[HSE06 on r2SCAN geometries] Ga-Zn-O in the amorphous phase (Ga:Zn at. ratio 5:1), Ga atom (bonded to 4 O; to 5 O without the defect; 3.11 Å from the defect) at interstitial H (charge -1; as a hydroxyl; nearest metals Ga at 2.4 Å, Ga at 2.5 Å, Ga at 2.6 Å, Ga at 3.1 Å and Ga at 3.2 Å) (remark: such values missed their lab check; a learned potential made the glass; metals trap two of the electrons; includes a lasting rearrangement of the glass; the sign means little, as η is near 1): quadrupole coupling C_Q of ⁷¹Ga = 23.7 MHz
[HSE06 on r2SCAN geometries] In-Ga-O in the amorphous phase (In:Ga at. ratio 1:5), Ga atom (bonded to 4 O; 2.37 Å from the defect) at interstitial H (charge -1; as a hydroxyl; nearest metals Ga at 2.4 Å, In at 2.6 Å, Ga at 2.7 Å, Ga at 2.9 Å and Ga at 2.9 Å) (remark: such values missed their lab check; a learned potential made the glass; metals trap two of the electrons, and in HSE06 such forms are almost never as stable as charge +1): quadrupole coupling C_Q of ⁷¹Ga = 14.4 MHz
[r²SCAN] In-Ga-O in the amorphous phase (In:Ga at. ratio 1:2), Ga atom (bonded to 4 O; to 5 O without the defect; 2.52 Å from the defect) at an O vacancy holding one H (charge +1; as H on metal; the missing O was bonded to 1 In and 2 Ga; nearest metals Ga at 1.9 Å, In at 2.3 Å, Ga at 2.5 Å, Ga at 2.8 Å and Ga at 3.5 Å) (remark: such values missed their lab check; a learned potential made the glass): quadrupole coupling C_Q of ⁷¹Ga = 31.6 MHz, field-gradient asymmetry η = 0.33
[HSE06 on r2SCAN geometries] amorphous InGaZnO4 of low density (5.53 g/cm³), Ga atom (bonded to 4 O; 3.04 Å from the defect) at an O vacancy with one H 3.2 Å away (charge -1; as H on metal; the missing O was bonded to 3 In and 1 Ga; the metals nearest to the vacant site are Zn at 1.4 Å, In at 1.8 Å, In at 2.3 Å, Ga at 3.0 Å and Ga at 3.5 Å) (remark: such values missed their lab check; a learned potential made the glass; metals trap two of the electrons, and in HSE06 such forms are almost never as stable as charge +1; includes a lasting rearrangement of the glass): quadrupole coupling C_Q of ⁷¹Ga = -7.2 MHz
[HSE06 on r2SCAN geometries] amorphous In-Ga-Zn-O (In:Ga:Zn = 1:4:1), Ga atom (bonded to 4 O; 3.24 Å from the defect) at interstitial H (charge -1; as a hydroxyl; nearest metals Ga at 2.5 Å, In at 2.7 Å, In at 2.8 Å, In at 3.2 Å and Ga at 3.2 Å) (remark: such values missed their lab check; a learned potential made the glass; metals trap two of the electrons, and in HSE06 such forms are almost never as stable as charge +1): quadrupole coupling C_Q of ⁷¹Ga = 23.2 MHz
[HSE06 on r2SCAN geometries] amorphous In-Ga-Zn oxide (In:Ga:Zn = 2:3:1), Ga atom (bonded to 4 O at 1.84 to 1.88 Å), defect-free, quenched sample 8 (remark: such values missed their lab check; a learned potential made the glass): quadrupole coupling C_Q of ⁷¹Ga = 11.5 MHz
[r²SCAN] amorphous In-Ga-Zn-O (In:Ga:Zn = 3:2:1), Ga atom (bonded to 4 O at 1.84 to 1.96 Å), defect-free, melt-quenched sample 6 (remark: such values missed their lab check; a learned potential made the glass): quadrupole coupling C_Q of ⁷¹Ga = -21.2 MHz, field-gradient asymmetry η = 0.82
[HSE06 on r2SCAN geometries] amorphous form of Ga₂O₃, Ga atom (bonded to 4 O at 1.82 to 1.88 Å) (the lower in coupling of 2 such), defect-free, melt-quenched sample 6 (remark: such values missed their lab check; a learned potential made the glass; the sign means little, as η is near 1): quadrupole coupling C_Q of ⁷¹Ga = -12.0 MHz